Compound, Space group, Functional, Remark, Second-order elastic constant C44 [GPa], Isotropic Poisson ratio (VRH), Empirical-model Hv [GPa], Longitudinal wave velocity of the polycrystalline aggregate [km/s], "Speed of sound (shear waves, polycrystal) [km/s]", Elastic Debye temperature θD [K]
trigonal AlAs3B5Sb3, P3m1, MACE-MPA-0 (machine-learned potential), doubtful: the cell is unstable against strain in DFT, 30.54, 0.348, 5.700, 5.491, 2.652, 343.1